First-principles data

Q: What does transition-state theory on r²SCAN+rVV10 give for the reaction MoCp2H2 → MoH(C5H5)2* + H* (MoCp2H2 = bis(cyclopentadienyl)dihydridomolybdenum) at a full inhibitor layer of (dimethylamino)trimethylsilane (bound by SiMe3(NMe2) → SiC5H14N* + ½ H2; 2.0 per nm²) on bare W(110) (1.48 nm² cell, gas at 10 Pa) (remark: not checked against measurements; from a constrained structure, not a true saddle; the inhibitors move aside, over an unknown barrier; the top may be a constrained point on the way into the layer; with estimated vibrations)?
A: The log10 of the net rate per site in s⁻¹, ignoring competing reactions (150 °C) is -7.2, the log10 of the net rate per site in s⁻¹, ignoring competing reactions (250 °C) is -6.0 and the log10 of the net rate per site in s⁻¹, ignoring competing reactions (350 °C) is -5.2.

Q: What does transition-state theory on HSE06-D3(BJ)//r²SCAN+rVV10 give for the reaction O-H* + HfCp(NMe2)3 → O-Hf(C5H5)(NMe2)2* + HNMe2 (HfCp(NMe2)3 = (cyclopentadienyl)tris(dimethylamido)hafnium) at a full inhibitor layer of bis(dimethylamino)dimethylsilane (bound by SiMe2(NMe2)2 + H* → SiC4H12N* + C2H7N; 2.1 per nm²), less one molecule per cell, on amorphous SiO$_{2}$ surface bearing 4.1 OH groups per nm² (1.45 nm² cell, gas at 10 Pa) (remark: not checked against measurements; one patch of a glass that a learned potential made; the reference layer relaxed to a lower form; the slab has a lower form; with estimated vibrations)?
A: The log10 of the net rate per site in s⁻¹, ignoring competing reactions (150 °C) is 4.1, the log10 of the net rate per site in s⁻¹, ignoring competing reactions (250 °C) is 3.9 and the log10 of the net rate per site in s⁻¹, ignoring competing reactions (350 °C) is 3.2.

Task: estimate the transition-state theory on rev-vdW-DF2//r²SCAN+rVV10 result for the reaction Mo(CO)6 → MoC6O6(NH2)* (in which the surface's Si-N bond parts, with what it took from the surface in brackets) at a full inhibitor layer of trichloro(propyl)silane (bound by Si(nPr)Cl3 + H* → SiC3H7Cl2* + HCl; 2.6 per nm²) on a-Si$_{3}$N$_{4}$ with 4.3 NH$_{2}$/nm² and 4.3 NH/nm² (1.16 nm² cell, gas at 10 Pa) (remark: not checked against measurements; a higher saddle may lie on the way; an unconfirmed saddle; its edge-sharing tetrahedra may be unusually reactive; one patch of a glass that a learned potential made; the product can fall back, so it assumes a further step that takes 1 s; the slab has a lower form; with estimated vibrations).
Answer: log10 of the net rate per site in s⁻¹, ignoring competing reactions (150 °C) -33.8, log10 of the net rate per site in s⁻¹, ignoring competing reactions (250 °C) -28.4 and log10 of the net rate per site in s⁻¹, ignoring competing reactions (350 °C) -26.0

Q: What does transition-state theory on HSE06-D3(BJ)//r²SCAN+rVV10 give for the reaction O-[C3H9Si]* + HfCp2Cl2 → O-Hf(C5H5)2Cl* + [C3H9Si]Cl (HfCp2Cl2 = dichlorobis(cyclopentadienyl)hafnium) at a full inhibitor layer of (dimethylamino)trimethylsilane (bound by SiMe3(NMe2) + H* → SiC3H9* + C2H7N; 2.5 per nm²), less one molecule per cell, on amorphous HfO$_{2}$ surface bearing 6.7 OH groups per nm² (1.19 nm² cell, gas at 10 Pa) (remark: not checked against measurements; one patch of a glass that a learned potential made; with estimated vibrations)?
A: The log10 of the net rate per site in s⁻¹, ignoring competing reactions (150 °C) is -22.1, the log10 of the net rate per site in s⁻¹, ignoring competing reactions (250 °C) is -17.1 and the log10 of the net rate per site in s⁻¹, ignoring competing reactions (350 °C) is -14.4.

Task: estimate the transition-state theory on r²SCAN+rVV10 result for the reaction [C2H3O2]* + Mo(CO)6 → [C2H3O2]Mo(CO)5* + CO at a full inhibitor layer of acetic acid (bound by AcOH + OH* → C2H3O2* + H2O; 5.4 per nm²), less one molecule per cell, on amorphous Al2O3 with 7.2 OH per nm² (1.11 nm² cell, gas at 10 Pa) (remark: not checked against measurements; one patch of a glass that a learned potential made; the reference layer relaxed to a lower form; the slab has a lower form; with estimated vibrations).
Answer: log10 of the net rate per site in s⁻¹, ignoring competing reactions (150 °C) -7.2, log10 of the net rate per site in s⁻¹, ignoring competing reactions (250 °C) -5.9 and log10 of the net rate per site in s⁻¹, ignoring competing reactions (350 °C) -5.0

Q: What does transition-state theory on rev-vdW-DF2//r²SCAN+rVV10 give for the reaction Ta(NMe2)5 → Ta(NMe2)4* + NMe2* (Ta(NMe2)5 = pentakis(dimethylamido)tantalum) at a full inhibitor layer of aniline (bound by aniline → C6H6N* + ½ H2; 1.9 per nm²) on bare Ru(0001) surface (1.57 nm² cell, gas at 10 Pa) (remark: not checked against measurements; a product has no bond to the surface, and might desorb; the product can fall back, so it assumes a further step that takes 1 s; with estimated vibrations)?
A: The log10 of the net rate per site in s⁻¹, ignoring competing reactions (150 °C) is -18.9, the log10 of the net rate per site in s⁻¹, ignoring competing reactions (250 °C) is -16.6 and the log10 of the net rate per site in s⁻¹, ignoring competing reactions (350 °C) is -15.8.

Task: estimate the transition-state theory on r²SCAN+rVV10 result for the reaction Ru(EtCp)(NC4H4) → Ru(EtCp)* + NC4H4* (Ru(EtCp)(NC4H4) = (ethylcyclopentadienyl)(pyrrolyl)ruthenium) on bare Cu(111) surface (0.88 nm² cell, gas at 10 Pa) (remark: this method missed its lab check on sticking probabilities; a lower, reacted state exists; crowded by its periodic images; the product can fall back, so it assumes a further step that takes 1 s).
Answer: log10 of the net rate per site in s⁻¹, ignoring competing reactions (150 °C) -3.4, log10 of the net rate per site in s⁻¹, ignoring competing reactions (250 °C) -2.6, log10 of the net rate per site in s⁻¹, ignoring competing reactions (350 °C) -3.6 and log10 of the net rate per site in s⁻¹, ignoring competing reactions (450 °C) -4.8

Q: What does transition-state theory on r²SCAN+rVV10 give for the reaction O-H* + Ru(EtCp)2 → O-Ru(EtCp)* + EtCpH (Ru(EtCp)2 = bis(ethylcyclopentadienyl)ruthenium) at a full inhibitor layer of 3-hexyne (bound by hexyne + H* → C6H11*; 3.0 per nm²) on hydroxylated m-ZrO$_{2}$($\bar{1}$11), bridging OH coverage 4.5 nm⁻² (1.33 nm² cell, gas at 10 Pa) (remark: not checked against measurements; from a constrained structure, not a true saddle; the final products' energy is unknown; with estimated vibrations)?
A: The log10 of the net rate per site in s⁻¹, ignoring competing reactions (150 °C) is -61.4, the log10 of the net rate per site in s⁻¹, ignoring competing reactions (250 °C) is -50.1 and the log10 of the net rate per site in s⁻¹, ignoring competing reactions (350 °C) is -42.3.